* the reaction Al(CH3)2Cl* → Al(CH3)Cl* + CH3* on Al/Sc-terminated Al3Sc(111) precovered with 3.0 (Cp) per nm², 2.03 nm² cell: RPBE//rev-vdW-DF2 (remark: the surface itself rearranges; may include a further rebuilding of the surface; the reactant is unbound in this method, so this means little) forward barrier Ea,fwd, referenced to the adsorbed reactant 1.13 eV
* amorphous Ta2O5 between TiN(001) electrodes with 5.2 more O per nm², C on O's site (in the electrode's outer plane; nearest its centre are C at 0.0 Å, N at 1.4 Å and Ti at 2.1 Å) in a stack: PBEsol on r2SCAN geometries (remark: atoms' shifts narrowly missed their lab check; one small model of the interface; includes a wider rearrangement of the stack; atoms move off their sites) defect-induced initial-state N 1s CLS of a single atom at 1.4 Å from the centre of the defect 0.71 eV, defect-induced initial-state Ti 2p CLS of a single atom at 2.1 Å from the centre of the defect -0.05 eV, defect-induced ΔEB(Ti 2p) (initial state, one atom 2.2 Å from the defect center, 3rd highest of 3 distinct values there) -0.50 eV, initial-state Ti 2p core-electron binding energy shift (ΔCEBE) induced by the defect on one atom lying 2.2 Å from its centre, the 2nd of 3 classes at that radius from highest to lowest value 0.00 eV, initial-state contribution to the defect-induced Ti 2p binding-energy shift ΔEB of an individual atom 2.2 Å from the defect center (algebraically largest of 3 distinct shifts at that distance) 0.18 eV, defect-induced initial-state Ti 2p CLS of a single atom at 2.3 Å from the centre of the defect -0.05 eV
* rutile tin dioxide, gallium–vacancy defect pair (Ga_{Sn}–V_{O}), charge +2, spin 1/2, about Cs symmetry, nucleus: Ga with 5 O at 1.84 to 2.19 Å, part of the defect, 2.19 Å from the atom with the most spin: HSE06 CQ(⁶⁹Ga) 38.3 MHz, quadrupolar asymmetry parameter ηQ 0.34, spin density integrated over the atom's Voronoi cell -0.008 electrons, s contribution to the site's PAW-sphere spin magnetisation -0.002 electrons, p-orbital spin population in the atom's PAW sphere -0.005 electrons, d contribution to the site's PAW-sphere spin magnetisation -0.002 electrons
* ZnInGaO4 (R3m), Ce on Zn's site, ordered model, charge +2: r2SCAN on-site force constant of Ce along the softest direction 18.4 eV/Å², intermediate principal value of the onsite force-constant tensor Φii of the cerium atom 18.4 eV/Å², on-site force constant of Ce along the stiffest direction 24.6 eV/Å²
* rock-salt magnesium oxide, gallium–hydrogen defect pair (Ga_{Mg}–H_{i}), charge +1, spin 1/2, about C4v symmetry, nucleus: Ga with 1 H at 1.70 Å and 5 O at 1.85 to 2.12 Å, part of the defect, 1.7 Å from the atom with the most spin: HSE06 (remark: this charge is never the stable one) CQ(⁶⁹Ga) -50.4 MHz, quadrupolar asymmetry parameter ηQ 0.00, spin density integrated over the atom's Voronoi cell 0.204 electrons, s contribution to the site's PAW-sphere spin magnetisation 0.206 electrons, p-orbital spin population in the atom's PAW sphere 0.098 electrons, d contribution to the site's PAW-sphere spin magnetisation 0.012 electrons
* Ir(CO)3/Ir(100) adsorption system: rev-vdW-DF2 (remark: this method missed its lab check) ΔE_form (ref. Ir(s), CH4(g), H2O(g), H2(g)) 2.87 eV
* HZO (Pc, monoclinic), silicon–oxygen defect pair (Si_{Hf}–O_{i}), polar orthorhombic phase, Hf and Zr in alternate (001) planes, charge +2, at a 4-fold site of O, C1 symmetry, local vibrational mode: the highest of 5, mainly a stretch of O-O: PBEsol at r2SCAN's lattice (remark: its lab check passed, but had no case like this) harmonic vibrational frequency 927 1/cm
* GaAs (F-43m) with Sn on 6.25% of the As sites (1.4×10²¹ cm⁻³), periodic array of neutral dopants, at the undoped r2SCAN lattice, no spin-orbit coupling: LAK on r2SCAN geometries (remark: the same calculation in HSE06 missed its lab check) calculated change in Eg on adding as many holes to the undoped host in jellium 0.001 eV, optical band gap widening (undoped host, same hole concentration, jellium background) 0.626 eV, Drude effective mass of the pure host with as many valence-band holes on a homogeneous negative background 0.456 m0, unscreened plasmon energy of the undoped host at matched hole density in a homogeneous neutralizing background 2.04 eV
* wurtzite aluminum nitride, hafnium–zinc defect pair (Hf_{Al}–Zn_{Al}), charge -1, spin 1/2, about Cs symmetry, nucleus: Al with 4 N at 1.87 to 1.91 Å, 3.26 Å from the atom with the most spin: PBEsol on HSE06 geometries e²qQ/h of ²⁷Al 3.17 MHz, spin density integrated over the atom's Voronoi cell 0.013 electrons
* CH2CCH* → CH2CC* + H* on Al/Cu-terminated η2-CuAl(001) (axes b < c < a): RPBE//rev-vdW-DF2 (remark: not checked against measurements) ΔEr (each adsorbed species calculated separately) 0.64 eV
* quartz (silica) (P3221, trigonal), hafnium–hafnium defect pair (Hf_{Si}–Hf_{Si}), most favourable atomic arrangement for each defect charge: HSE06 (remark: the pair may not be bound; the supercell may bias an open shell's anisotropy; depends on the cell's size; not checked against measurements) thermodynamic transition level ε(+1/0) relative to the valence band maximum at a hydrostatic volumetric strain of -1.5% 0.524 eV, thermodynamic transition level ε(+1/0) relative to the valence band maximum at a hydrostatic volumetric strain of +1.5% 0.374 eV, CTL (+1/0) referenced to the valence band edge, -2% in-plane biaxial strain on (001) 0.634 eV, CTL (+1/0) referenced to the valence band edge, +2% in-plane biaxial strain on (001) 0.244 eV, defect level E(+1/0) − Ev in the most stable orientation, uniaxially stressed along [100] to -1% strain 0.507 eV, defect level E(+1/0) − Ev in the most stable orientation, uniaxially stressed along [100] to +1% strain 0.376 eV
* gaseous Cu(nacnac)(OH2), name: aqua(N,N'-dimethyl-2,4-pentanediiminato)copper: G0W0@ωB97X-D3(BJ)//ωB97X-D3(BJ) (remark: not checked against measurements) binding energy of occupied level 1, counted from the highest, with levels of like energy grouped 6.4 eV, binding energy of occupied level 2, counted from the highest, with levels of like energy grouped 6.5 eV, binding energy of occupied level 3, counted from the highest, with levels of like energy grouped 7.3 eV, binding energy of occupied level 4, counted from the highest, with levels of like energy grouped 7.5 eV, binding energy of occupied level 5, counted from the highest, with levels of like energy grouped 7.7 eV, binding energy of occupied level 6, counted from the highest, with levels of like energy grouped 8.0 eV
* RhF4 adsorbed on Si-terminated MnP-type RhSi(011) (axes b < a < c) precovered with 7.6 F per nm², surface cell area 1.58 nm²: RPBE//rev-vdW-DF2 (remark: the same calculation in rev-vdW-DF2 missed its lab check on clean surfaces; the surface itself rearranges; an adsorbed state may be short-lived; the search may have missed a lower arrangement of the layer) adsorbate binding energy (negative = attractive) -3.23 eV, change in adsorbate binding energy from the clean surface (positive = weakened, negative = strengthened) 1.34 eV
* zirconium disilicide (Cmcm, orthorhombic), zinc interstitial defect: r2SCAN (remark: not checked against measurements) solution energy of Zn relative to bulk Zn 2.05 eV
* diamond cubic silicon, substitutional nickel dopant, charge state -1, 1 unpaired electron, free-carrier scattering neglected, defect concentration 1 × 10²⁰ cm⁻³: r2SCAN + T-matrix and Boltzmann transport (remark: this method missed its lab check on dopants that give free carriers; leaves out scattering by the defect's spin or reorientation; rough, as its electronic state depends on the k-points; sensitive to a small gap between the defect's levels) average defect scattering rate of 1 THz phonons from mass contrast alone 0.033 ns⁻¹, average defect scattering rate of 1.5 THz phonons from mass contrast alone 0.19 ns⁻¹, average defect scattering rate of 2 THz phonons from mass contrast alone 0.76 ns⁻¹, average defect scattering rate of 3 THz phonons from mass contrast alone 11 ns⁻¹, average defect scattering rate of 4 THz phonons from mass contrast alone 50 ns⁻¹, average defect scattering rate of 6 THz phonons from mass contrast alone 27 ns⁻¹
* gas-phase protolysis Ni(EtCp)2 + HI → Ni(EtCp)I + EtCpH, EtCpH: 1-ethylcyclopentadiene: PBE0-D3(BJ)//ωB97X-D3(BJ) (remark: the same calculation in ωB97M-V missed its lab check on transition metals' reaction enthalpies) H(products) − H(reactants) at 298 K -21.8 kJ/mol
* gas-phase protolysis Cu(hfac)(cod) + HI → Cu(cod)I + Hhfac, Hhfac: hexafluoroacetylacetone (enol), cod: 1,5-cyclooctadiene, hfac: hexafluoroacetylacetonate: r2SCAN-D4//ωB97X-D3(BJ) (remark: the same calculation in ωB97M-V missed its lab check on transition metals' reaction enthalpies) H(products) − H(reactants) at 298 K 5.9 kJ/mol
* P transport along the Σ9 (221) symmetric [1-10]-tilt grain boundary in face-centered cubic Rh: r2SCAN (remark: this method missed its lab check) substitutional P energy relative to the most stable P site there 0.57 eV, relative stability of the P_Rh–V_Rh pair (energy above the most stable P state there) 1.57 eV, relative energy of the P interstitial or interstitialcy, referenced to the most stable P state there 0.00 eV
* rearranged form of bare monoclinic HfO2(001), then modified (O replaced by 2 Br: 0.9 per nm²), recoil ejection of HfBr from the surface, kick along the outward normal to the group HfBr as a whole with ligands that it shared with its neighbours, which has 5 Hf-O and 2 Br-Hf bonds to the surface and whose Hf lies 1.92 Å below the highest atom, 1.06 nm² cell at 0 K: r2SCAN mean d_Hf-O to the surface prior to the kick 2.08 Å, mean d_Br-Hf to the surface prior to the kick 3.17 Å, d(Hf-Br) within the group, prior to the kick 2.81 Å, group Bader charge q_Bader before recoil 1.89 e, net atomic charge from Bader analysis of the Hf atom about to be kicked 2.54 e, mean Bader charge on the bonded Hf neighbors before the kick 2.51 e
* aqueous Si-O scission with H3PO4 as the etching species (SiF3-OSi(OH)3 cluster for SiO2), plus 6 explicit H2O, etchant conc. 1 M, proceeding associatively: r2SCAN-D4/SMD//B3LYP-D4 (remark: this method missed its lab check; a lower path may exist) activation free energy at 25 °C (largest rise from the reactants or any earlier minimum) 33.5 kJ/mol, log10 of the Eyring rate constant per bond (s⁻¹) at 25 °C and 1 M etchant 6.9
* α-Al2O3(0001), hydroxylated, 15.3 bridging OH groups/nm², reaction O-H* + Sb(OEt)3 → O-Sb(OEt)2* + EtOH (first ligand exchange), 1.37 nm² surface cell: r2SCAN+rVV10 Sb-O internuclear distance across the new bond in the optimized product structure 1.94 Å
* Ni atom dissolved interstitially in amorphous Nb2O5, charge state +3, averaged over the lowest-energy site in each cell: r2SCAN (remark: a learned potential made the glass) net Bader charge of Ni 1.46 e, total spin moment of the cell 1 μ_B
* Cu (Fm-3m), Ta-Ta pair (Ta on Cu's site), 108-site supercell, 2.68 Å apart, on lattice sites 2.53 Å apart, sharing 4 host neighbours: r2SCAN (remark: this method missed its lab check on indium's pairs in Cu and Ag; the interaction reaches far, so further shells and periodic images may matter) binding energy of the complex (positive if association is favoured) 0.222 eV
* reactant complex of the gas-phase ligand exchange Ru(acac)3 + BH3 → RuH(acac)2 + BH2OC(CH3)(CHC(CH3)(O)), doublet; acac: acetylacetonate: PBE0-D3(BJ)//ωB97X-D3(BJ) (remark: not checked against measurements) relative enthalpy ΔH at 298 K (isolated reactants taken as zero) -75.0 kJ/mol